When the reaction H2* → 2 H* on Ru(10-15) precovered with 1.8 dmpd per nm² (1.69 nm² cell, dmpd: 2,4-dimethylpentadienyl) is calculated with optB88-vdW//rev-vdW-DF2 (remark: the same calculation in rev-vdW-DF2 missed its lab check on clean surfaces' barriers), the reverse activation barrier from the separately adsorbed products is 0.87 eV.

We ran r²SCAN+rVV10//rev-vdW-DF2 on the reaction RhF5* → RhF4* + F* on Si-terminated MnP-type RhSi(011) (axes b < a < c) precovered with 7.6 F per nm² (1.58 nm² cell) (remark: the same calculation in rev-vdW-DF2 missed its lab check on clean surfaces' barriers; the surface itself rearranges; an adsorbed state may be short-lived; the layer rearranges into a higher form than its reference, and a lower one may exist; the search may have missed a lower arrangement of the layer) and found that its reverse activation barrier from the separately adsorbed products is 3.78 eV.

When SiH₃CH₃* → SiH₂CH₃* + H* on NiSi(111) (Ni/Si-terminated) with 0.6 nm⁻² of preadsorbed 1,4-diisopropyl-1,4-diazabutadiene (1.54 nm² cell, iPr-dad: 1,4-diisopropyl-1,4-diazabutadiene) is calculated with optB88-vdW//rev-vdW-DF2 (remark: the same calculation in rev-vdW-DF2 missed its lab check on clean surfaces' barriers; the saddle is mainly another motion than the bond's breaking), the reverse activation barrier from the separately adsorbed products is 1.47 eV and the E_a,app (from the gas-phase reactant) is -0.18 eV.

We ran optB88-vdW//rev-vdW-DF2 on the reaction Si3H8* + Br* → SiH3SiH2SiH2* + HBr* on Si-terminated Mo3Si(110) precovered with 7.4 Br per nm² (1.35 nm² cell) (remark: the same calculation in rev-vdW-DF2 missed its lab check on clean surfaces' barriers; the barrier may be too high, as the path starts above the reactants' lowest state; the layer rearranges into a higher form than its reference, and a lower one may exist) and found that its reverse activation barrier from the separately adsorbed products is 1.98 eV.